InGaAsBi (R3m)
functional: DFT-LDA
lowest zone-center optical phonon frequency (negative if imaginary): 35.68 cm⁻¹

B20 CoGe (P213)
functional: AM05
lowest zone-center optical phonon frequency (negative if imaginary): 146.2 cm⁻¹

MgGa2GeN4 (I-4), +0.75% biaxial strain in the (001) plane
functional: PET-OMat-S (machine-learned potential)
lowest zone-center optical phonon frequency (negative if imaginary): 197.7 cm⁻¹

ordered GaP0.5As0.5 (Pmn2_1), (001)-plane biaxial strain: -1%
functional: GGA-PBEsol
lowest zone-center optical phonon frequency (negative if imaginary): 69.94 cm⁻¹

Si3As4 (P31c), (0001)-plane biaxial strain: -3.6%
functional: PET-MAD-S 1.6+D3(BJ) (machine-learned potential)
lowest zone-center optical phonon frequency (negative if imaginary): 57.86 cm⁻¹

ordered Ga0.5Al0.5Ru (Fm-3m)
functional: r²SCAN
lowest zone-center optical phonon frequency (negative if imaginary): 177.9 cm⁻¹

rock-salt TiN (Fm-3m), +2.4% biaxial strain in the (001) plane
functional: GGA-PBE
lowest zone-center optical phonon frequency (negative if imaginary): 433.9 cm⁻¹

Ni5Au3 (I4/mmm)
functional: SevenNet-0 (machine-learned potential)
lowest zone-center optical phonon frequency (negative if imaginary): -50.10 cm⁻¹

Mg2Ga2O5 (P21/m)
functional: SevenNet-l3i5+D3(BJ) (machine-learned potential)
lowest zone-center optical phonon frequency (negative if imaginary): 70.85 cm⁻¹

HfTiB4 (P6/mmm), +3.6% uniaxial strain along [0001], other dimensions held
functional: MACE-MPA-0 (machine-learned potential)
lowest zone-center optical phonon frequency (negative if imaginary): 179.5 cm⁻¹

RbMgBO3 (P6_3/mmc)
functional: r2SCAN+rVV10
lowest zone-center optical phonon frequency (negative if imaginary): 94.20 cm⁻¹

InGaSeTe (R3m), (0001)-plane biaxial strain: +1%
functional: PET-OMAD-S+D3(BJ) (machine-learned potential)
lowest zone-center optical phonon frequency (negative if imaginary): 37.31 cm⁻¹

Ti2NF2I (Pmmm)
functional: SevenNet-0 (machine-learned potential)
lowest zone-center optical phonon frequency (negative if imaginary): 76.07 cm⁻¹

MgSnC2N4 (C2/m)
functional: PET-OMAD-S (machine-learned potential)
lowest zone-center optical phonon frequency (negative if imaginary): 74.76 cm⁻¹

ordered CsI0.5Br0.5 (Fm-3m)
functional: GGA-PBEsol
lowest zone-center optical phonon frequency (negative if imaginary): 53.72 cm⁻¹
ε∞ (isotropic average): 3.317
zero-frequency electronic refractive index (directional average): 1.821
linear birefringence (e-ray index minus o-ray index): 0.000

HfMoCN (P3m1)
functional: PET-OMAD-S (machine-learned potential)
lowest zone-center optical phonon frequency (negative if imaginary): 146.9 cm⁻¹

TaMoC2 (P-3m1)
functional: GGA-PBEsol
lowest zone-center optical phonon frequency (negative if imaginary): 144.8 cm⁻¹

h-BN (P6_3/mmc), strained +1.5% in shear between [11-20] and [1-100]
functional: optB88-vdW
lowest zone-center optical phonon frequency (negative if imaginary): 58.72 cm⁻¹

LuGa3 (Pm-3m), +4.5% uniaxial strain along [111]
functional: r²SCAN
lowest zone-center optical phonon frequency (negative if imaginary): 81.77 cm⁻¹

MoAl2 (P4/mmm), +1.5% (001) biaxial strain, out-of-plane dimension fixed
functional: PET-OMat-S (machine-learned potential)
lowest zone-center optical phonon frequency (negative if imaginary): 163.4 cm⁻¹

δ′-NbN (P6_3/mmc), +1.6% [0001] uniaxial strain
functional: GGA-PBE
lowest zone-center optical phonon frequency (negative if imaginary): 165.2 cm⁻¹

Ga2AlN3 (P3m1), +2% biaxial strain in the (0001) plane
functional: PET-MAD-S 1.6 (machine-learned potential)
lowest zone-center optical phonon frequency (negative if imaginary): 129.2 cm⁻¹

α-SnO, (001)-plane biaxial strain: -1.5%
functional: DFT-LDA
lowest zone-center optical phonon frequency (negative if imaginary): 118.0 cm⁻¹

ordered Cd0.5Hg0.5Se (P3m1)
functional: PET-MAD-S 1.6 (machine-learned potential)
lowest zone-center optical phonon frequency (negative if imaginary): 31.05 cm⁻¹